## BaGe3 [P63/mmc], r2SCAN structure
PBEsol + Boltzmann transport with a constant mean free path results
remark: not checked against measurements
orbital magnetoresistance with the field perpendicular to the current (three-axis average, field × mean free path = 100 T nm): 1.7 %
orbital magnetoresistance with the field perpendicular to the current (three-axis average, field × mean free path = 1000 T nm): 35 %
longitudinal orbital magnetoresistance Δρ/ρ at Bℓ = 100 T nm, averaged over three axes: 0.82 %
longitudinal orbital magnetoresistance Δρ/ρ at Bℓ = 1000 T nm, averaged over three axes: 15 %

## Cu4CsSe3 [P4/mmm, no. 123], r2SCAN-relaxed structure
r2SCAN + Boltzmann transport with a constant mean free path results
remark: not checked against measurements
orbital magnetoresistance with the field perpendicular to the current (three-axis average, field × mean free path = 100 T nm): 1.0 %
orbital magnetoresistance with the field perpendicular to the current (three-axis average, field × mean free path = 1000 T nm): 33 %
longitudinal orbital magnetoresistance Δρ/ρ at Bℓ = 100 T nm, averaged over three axes: 0.24 %
longitudinal orbital magnetoresistance Δρ/ρ at Bℓ = 1000 T nm, averaged over three axes: 3.5 %

## δ-YH2, r2SCAN-relaxed structure
LAK + Boltzmann transport with a constant mean free path results
remark: not checked against measurements
orbital magnetoresistance with the field perpendicular to the current (three-axis average, field × mean free path = 100 T nm): 0.063 %
orbital magnetoresistance with the field perpendicular to the current (three-axis average, field × mean free path = 1000 T nm): 5.4 %
longitudinal orbital magnetoresistance Δρ/ρ at Bℓ = 100 T nm, averaged over three axes: 0.057 %
longitudinal orbital magnetoresistance Δρ/ρ at Bℓ = 1000 T nm, averaged over three axes: 4.6 %

## LaIr3B2 [P6/mmm], r2SCAN structure
LAK + Boltzmann transport with a constant mean free path results
remark: not checked against measurements
orbital magnetoresistance with the field perpendicular to the current (three-axis average, field × mean free path = 100 T nm): 1.4 %
orbital magnetoresistance with the field perpendicular to the current (three-axis average, field × mean free path = 1000 T nm): 53 %
longitudinal orbital magnetoresistance Δρ/ρ at Bℓ = 100 T nm, averaged over three axes: 0.45 %
longitudinal orbital magnetoresistance Δρ/ρ at Bℓ = 1000 T nm, averaged over three axes: 8.4 %